Simulation summary

r2SCAN+U gives NiPd(BO3)2 (space group R-3) a density of 5.22 g/cc and an energy relative to competing phases of -20 meV/atom. r2SCAN+rVV10 gives KNaSb2Se4 (space group P-1) a compression modulus of 21 GPa. PBEsol, with the gap widened to HSE06's predicts that TlLaS2 (space group R-3m) (carriers: holes) has an ε∞ (scissor-corrected to the HSE06 gap) of 6.3 and a static dielectric constant with the band gap corrected to the HSE06 value of 24.1. r²SCAN predicts that LiLuF4 (space group P4/nbm) has a shear modulus μ of 27 GPa and a Young's modulus (Y) of 74 GPa. r²SCAN predicts that LiVFeGe (space group F-43m) has a calculated electronic band gap of 0.0 eV. r²SCAN gives RhO2 (space group P42/mnm) a density of 7.18 g/cc, an energy relative to competing phases of -206 meV/atom, an atomization energy per atom of 4.66 eV atom⁻¹ and a total DOS at the Fermi energy of 0.44 per eV per atom. Measurements on RhO2 (P42/mnm) find a density of 7.2 g/cm³ (tetragonal, 298 K). r²SCAN gives a (111) slab of ordered W0.75Mo0.25 (space group Fm-3m) a surface energy per unit area of 3.6 J/m2. an independent-particle absorption spectrum (r2SCAN, shifted to HSE06's gap) gives Y3Zr9Pt9Au3Sb16 (space group P1) a calculated blueshift of the optical absorption onset from the electronic band gap of 0.33 eV, a 589 nm birefringence of 0.262 and a real part of the complex refractive index at 589 nm of 5.23. r²SCAN predicts that Cs2SnSi3As6 (space group C2/c) has a formation energy of -0.3 eV atom⁻¹. r²SCAN gives NbNi4Zn (space group F-43m) a hyperbolic bandwidth of 0.00 eV, a C* value in CIELAB colour space of 4, a L* colour parameter of 80, an a* of -2, a CIELAB yellow-blue coordinate b* of -4 and a lowest principal plasma energy of 3.23 eV. r2SCAN, from the Fermi surface predicts that Cu4BeP2 (space group Ibam) has an average unscreened plasma frequency of 2.02 eV. HSE06 predicts that Hf2V2O9 (space group Cmce) (temperature: 300) has a κL,c (300 K, BTE, HSE06) of 3.37 W/m-K. DD-r2SCANH with spin-orbit coupling predicts that SiAs4S4 (space group I-4) has a smallest vertical gap relative to the band gap Eg, both from DD-r2SCANH of 0.34 eV. r²SCAN gives CdAl4P4S (space group R3m) a calculated electronic band gap of 2.1 eV. r²SCAN predicts that a (0001) slab of Ta9Ir8AuGa2Ge7 (space group P3m1) (remark: may be polar) has a surface energy per unit area of 2.0 J/m2. strained cells' stresses (r2SCAN+rVV10) gives AuSbTe (space group C2/c) (temperature: 600, bands: hse06, carriers: electrons, doping: 19) an input longitudinal modulus for the AMSET calculation of 72 GPa.